Na2Ge3P3 (No. 12), O_P, 4i site at (0.25, 0, 0.8), under the growth conditions most favorable for the defect by r2SCAN with HSE06 band edges => E_form at the VBM (q = +1) 1.63 eV, E_form at the VBM (q = -1) 3.76 eV
NaErS2 (R-3m), S vacancy by r2SCAN with HSE06 band edges (remark: further charges may be stable) => emission linewidth at 300 K for hole capture by the +1 charge state 0.50 eV
LaSi2P6 (1 1 0) surface (No. 36), terminated by P over 2 P, from the bulk band edges by r²SCAN => ionization potential (IP) 5.15 eV
SrLaGaO4 (I4mm), Sr vacancy by r2SCAN with HSE06 band edges (remark: further charges may be stable) => zero-phonon line for electron capture in charge state -1 3.38 eV, reorganization energy for electron capture by the q = -1 defect 1.35 eV, average phonon energy for electron capture in charge state -1 38 meV, Huang–Rhys factor (lower bound) for electron capture in the -1 charge state 35.7, classical barrier for nonradiative electron capture in the -1 charge state 0.76 eV, PL peak position for radiative electron capture by the -1 charge state 2.03 eV